1. Cd2Pb2SeTe3 [R3m], on the lattice of Cd2Hg2SeTe3: HSE06 hybrid DFT calculated energy gap 1.13 eV
2. MgCdInBi [Pmmm], -2.4% uniaxial strain along [001]: HSE06 hybrid DFT minimum optical phonon frequency ω_min at the Γ point (imaginary modes negative) 12.45 cm^-1